Calculated properties

Within GAM, trigonal ordered BeCd₀.₅Zn₀.₅S₂ (space group P3m1) is found to have an E_f of -0.4 eV per atom.

KAgZn3O4 (space group Cm) was studied in PBEsol, where its lowest q = 0 optical phonon frequency ν_opt (minus sign if imaginary) equals -73.38 1/cm.

monoclinic Zn₂Ba₃Sb₄ (space group C2/m) was studied in HSE06 (remark: without LO-TO splitting), where its ω_max(Γ) equals 186 1/cm.

Within BEEF-vdW, orthorhombic ordered MoSn₁.₅Si₀.₅ (space group Fmm2) is found to have a V/N of 20 Å³ per atom.

tetragonal CoNb₂ (space group I4/mcm) was studied in HSE03, where its V/N equals 15 Å³ per atom.

Within PBEsol, B4AsP3 (space group P63mc) is found to have a polycrystalline longitudinal sound velocity of 10.06 km s⁻¹, an isotropic aggregate VS of 6.511 km s⁻¹ and a θD from the mean sound velocity of 928.1 K.

trigonal Ga₂InPd₂Sc (space group P3̄m1) was studied in PET-OMat-S (machine-learned potential), where its lowest q = 0 optical phonon frequency ν_opt (minus sign if imaginary) equals 57.32 1/cm.

Within LDA, hexagonal Ga₃Ti₄ (space group P6/mmm) is found to have an E_f of -0.5 eV per atom.

Within PBEsol, monoclinic Mo₂VNb₅ (space group C2) (-4.5% strain applied along the [100] axis) (remark: without LO-TO splitting) is found to have an ω_max(Γ) of 261 1/cm.

tetragonal Mo₃Nb₂Ti (space group P4/mmm) was studied in r2SCAN, where its basal-plane resistivity due to electron-phonon scattering at room temperature equals 14.20 uOhm cm, its phonon contribution to the c-axis resistivity at room temperature equals 17.56 uOhm cm, its electron-phonon coupling constant λ equals 0.881 and its electron MFP at room temperature equals 4.631 nm.

Within PBEsol, tetragonal InAuS₂ (space group P4̄m2) is found to have an E_f of -0.3 eV per atom.

cubic InZnLaSc (space group F4̄3m) was studied in HSE06, where its calculated bandgap energy equals 0.0 eV.

Within r2SCAN, inverse Heusler GaNiCo₂ is found to have a magnetization M of 1.0 μB/atom.

Within MACE-MPA-0 (machine-learned potential), Bi7Sb (space group R3m) is found to have a highest zone-center phonon frequency of the computed cell of 121.2 1/cm and an enthalpy of mixing ΔH_mix with respect to pure R3̄m bismuth and R3̄m antimony of -0.390 meV per atom.

Within PET-OMat-S+D3(BJ) (machine-learned potential), tetragonal Cu₂BeCl₄ (space group I4̄2m) is found to have a C44 of 20.20 GPa, a Poisson's ratio from the Hill-averaged bulk and shear moduli of 0.344, a polycrystalline longitudinal sound velocity of 3.865 km s⁻¹, an isotropic aggregate VS of 1.886 km s⁻¹ and a θD from the mean sound velocity of 234.9 K.

Within GFN1-xTB (tight binding), Ga3AlBP5 (space group R3m) (-2.25% uniaxial strain along [11-20]) is found to have a total energy per atom referenced to zero strain of 3.131 meV per atom and a tension-positive uniaxial stress of -2.247 GPa.